| formula | symmetry | system | method | remark | result |
|---|---|---|---|---|---|
| 3R-MoSSe | R3m | two-dimensional crystal, thickness 1 layer | rVV10 | doubtful | valence band maximum below the vacuum level 5.46 eV |
| InNaTe₂ | I4/mcm | - | PBE | doubtful: it includes the strain energy of another functional's geometry | formation energy from the elements -0.56 eV/atom |
| ordered In₀.₄Ga₀.₆As | Cm | neutral missing arsenic atom (site 2 of 5), 40-atom simulation cell | PBE | - | calculated E_gap (HOMO-LUMO) 0.000 eV |
| ordered GaSe₀.₅S₀.₅ | C2/m | two-dimensional crystal, thickness 1 layer | LDA | - | effective mass of electrons 0.17 mₑ |